Computed values

When the initial uptake of dichlorobis(cyclopentadienyl)hafnium after the inhibitor (dimethylamino)trimethylsilane (100 Pa; a layer with a one-molecule gap in each cell wherever it stays) on clean Cu(111) surface versus an a-SiO₂ surface with 4.1 OH groups per nm² (precursor supplied at 10 Pa) is calculated with transition-state theory on rev-vdW-DF2//r2SCAN+rVV10 (no better than guessing on published processes) (remark: this method missed its lab check on sticking probabilities; first steps on ideal surfaces, not a film's selectivity; one patch of a glass that a learned potential made; the limits are for a further step that takes 1 s or no time; the reference surface relaxed to a lower form; the slab has a lower form; this approach missed its lab check on selectivity; uptake on Cu(111) may be too high; uptake on SiO2 may be too high), the log10 uptake-rate ratio, Cu(111) over SiO₂, at 150 °C (lower bound) is 5.1, the log10 uptake-rate ratio, Cu(111) over SiO₂, at 250 °C (lower bound) is 2.8, the upper bound for the uptake rate on Cu(111) relative to that on SiO₂, as log10, at 150 °C is 12.1 and the upper bound for the uptake rate on Cu(111) relative to that on SiO₂, as log10, at 250 °C is 9.9.